We ran r2SCAN+rVV10 on ZrW2O8 [C2/m] and found that its electron effective mass is 1.10 m_e. When InCa3H2 [Cmcm] is calculated with r2SCAN, the states at the Fermi level is 0.38 per eV per atom. When K2CoSe2O6 [C2/m] is calculated with r2SCAN+U, the bulk modulus is 60 GPa. We ran r2SCAN+U on Fe2Ac3LiO9 [P-3m1] and found that its site moments (Fe) is 3.38 μB. We ran r2SCAN on GaZn3Mg4Ba2 [P-4m2] and found that its electrons per atom (filled shells, Ba 5p) is 6.0, its band centre from the Fermi level (filled shells, Ba 5p) is -13.75 eV, its electrons per atom (filled shells, Zn 3d) is 10, its band centre from the Fermi level (filled shells, Zn 3d) is -7.28 eV, its electrons per atom (filled shells, Ga 4s) is 1.7 and its band centre from the Fermi level (filled shells, Ga 4s) is -5.82 eV. When CuIr3Sr2As4 [P-4m2] is calculated with r2SCAN, the interband ε2 (0.5 eV) is 70, the interband ε2 (0.75 eV) is 49, the interband ε2 (1 eV) is 30, the interband ε2 (1.25 eV) is 20, the interband ε2 (1.5 eV) is 17 and the interband ε2 (2 eV) is 8.8. When Al2ZnAg2 [C2/c] is calculated with r2SCAN, the width of hyperbolic range is 0.00 eV and the mean interband ε2 from 800 to 2500 nm is 33. When YMg4Pt [Pmma] is calculated with r2SCAN, the shear modulus is 31.0 GPa, the Young's modulus is 78.8 GPa, the Poisson ratio is 0.27, the density is 4.72 g/cm³, the hydrostatic bulk modulus is 56.7 GPa and the universal anisotropy index is 1.3. When Sn3Ga2Mg4 [P-1] is calculated with r2SCAN, the colour CIELAB (L*) is 87, the colour CIELAB (a*) is 0.00, the colour CIELAB (b*) is -1 and the colour CIELAB (C*) is 1. When Li2MoSiN4 [I-4] is calculated with r2SCAN, the electron effective mass is 1.00 m_e. We ran r2SCAN+rVV10 on RhSr2As [Amm2] and found that its resistivity times mean free path along worst axis is 119 ×10⁻¹⁶ Ω m². When double perovskite OsBa2LiO6 is calculated with r2SCAN, the interband ε2 (3 eV) is 8.0 and the interband ε2 (5 eV) is 0.52. We ran r2SCAN+rVV10 on ordered Ga0.25Al0.75Sb [P-43m] and found that its formation energy is -0.23 eV/atom. We ran r2SCAN on K3ErSi3O10H2 [Pnma] and found that its elastic constant (C11) is 153 GPa, its elastic constant (C12) is 34.8 GPa, its elastic constant (C13) is 33.7 GPa, its elastic constant (C22) is 69.0 GPa, its elastic constant (C23) is 25.1 GPa and its elastic constant (C33) is 130 GPa. We ran r2SCAN on InPt2Sr2 [C2/c] and found that its width of hyperbolic range is 0.00 eV and its mean interband ε2 from 800 to 2500 nm is 34. We ran r2SCAN on BaIrGe2 [Cmcm] and found that its absorption of a small sphere in water (400 to 700 nm) is 19 μm²/μm³ and its absorption of a small sphere in water (700 to 1350 nm) is 8.4 μm²/μm³. When Sc5Si2As [I4/mcm] is calculated with r2SCAN, the shear modulus is 52.5 GPa, the Young's modulus is 132 GPa, the Poisson ratio is 0.25, the density is 3.78 g/cm³, the hydrostatic bulk modulus is 87.6 GPa and the universal anisotropy index is 0.87. We ran r2SCAN on Lu2Ba3O5Te [P4/mmm] and found that its mean Bader basin volume (Ba) is 25.0 Å³, its mean Bader basin volume (Lu) is 12.6 Å³, its mean Bader basin volume (O) is 15.5 Å³ and its mean Bader basin volume (Te) is 46.6 Å³. We ran r2SCAN+rVV10 on C16H12Cl2O2 [P-1] and found that its energy above hull is 299 meV/atom, its cohesive energy is 5.05 eV/atom and its density is 1.64 g/cm³. We ran r2SCAN on CuIrLa4 [P21/m] and found that its interband ε2 (3 eV) is 10 and its interband ε2 (5 eV) is 7.2. When CuPd6Ta [P4/mmm] is calculated with r2SCAN, the absorption of a small sphere in water (400 to 700 nm) is 9.4 μm²/μm³ and the absorption of a small sphere in water (700 to 1350 nm) is 3.5 μm²/μm³. When ZnPt2Zr [Fm-3m] is calculated with r2SCAN, the reflectance (450 nm) is 34 %, the reflectance (550 nm) is 31 %, the reflectance (633 nm) is 55 % and the reflectance (650 nm) is 60 %. When Mn2MoGeN [P4/mbm] is calculated with r2SCAN, the magnetic moment is 0.00 μB/atom. When K(UO2)2(C2O4)2(OH)·2H2O [P21/m] is calculated with r2SCAN+U, the magnetic moment is 0.00 μB/atom. We ran r2SCAN+rVV10 on C17H15NO2S [P-1] and found that its quadrupole coupling size (S) is 41.9 MHz and its highest NQR line (S) is 22.6 MHz. When InMg2Sb2 [P-3m1] is calculated with r2SCAN+rVV10, the wavelength (dip in reflectance) is 700 nm and the reflectance (dip in reflectance) is 36 %. We ran HSE06 on RhSr2F8 [C2/m] and found that its calculated least direct gap is 2.32 eV. When InCdPS [R3m] is calculated with r2SCAN+rVV10, the shear modulus is 25.1 GPa, the Young's modulus is 66.8 GPa, the Poisson ratio is 0.33, the density is 4.77 g/cm³, the hydrostatic bulk modulus is 66.5 GPa and the universal anisotropy index is 0.96. We ran r2SCAN+rVV10 on RuBr2Cl [Amm2] and found that its nearest neighbours (Ru–Cl) is 2.37 Å and its nearest neighbours (Ru–Br) is 2.48 Å. When Ho(IO3)3 [P21/c] is calculated with r2SCAN, the hole mass (at 14° from c) is 3.9 m_e, the hole mass (along b) is 9.5 m_e and the hole mass (at 14° from the normal to the bc plane) is 9.6 m_e. When CrIn2SrBr6 [P-1] is calculated with HSE06, the calculated least direct gap is 2.98 eV. When FrZnCmSe3 [Cmcm] is calculated with r2SCAN+rVV10, the hole mass (along a) is 0.35 m_e, the hole mass (along c) is 5.2 m_e and the hole mass (along b) is 6.2 m_e.